tetragonal Sc5CoCu4 (P4/mmm, #123) | r²SCAN | principal component of the electric field gradient at the cobalt site: 0.33 ×10²¹ V/m² | EFG asymmetry (Co): 0.00 | Co quadrupolar coupling constant CQ (absolute value): 3.38 MHz | highest ν_NQR(Co): 0.724 MHz
orthorhombic Sc5Rh2 (Ibam, #72) | r²SCAN | principal component of the electric field gradient at the rhodium site: 14.6 ×10²¹ V/m² | EFG asymmetry (Rh): 0.11
monoclinic KAcPdO3 (C2/m, #12) | r²SCAN | principal component of the electric field gradient at the potassium site: -0.98 ×10²¹ V/m² | EFG asymmetry (K): 0.89 | K quadrupolar coupling constant CQ (absolute value): 1.44 MHz | highest ν_NQR(K): 0.807 MHz | principal component of the electric field gradient at the actinium site: 11.4 ×10²¹ V/m² | EFG asymmetry (Ac): 0.67
cubic Rb2ZnCoF6 (Fm-3m, #225) | r2SCAN+U | principal component of the electric field gradient at the rubidium site: 0.106 ×10²¹ V/m² | EFG asymmetry (Rb): 0.02 | Rb quadrupolar coupling constant CQ (absolute value): 0.341 MHz | highest ν_NQR(Rb): 0.171 MHz | principal component of the electric field gradient at the zinc site: -0.067 ×10²¹ V/m² | EFG asymmetry (Zn): 0.05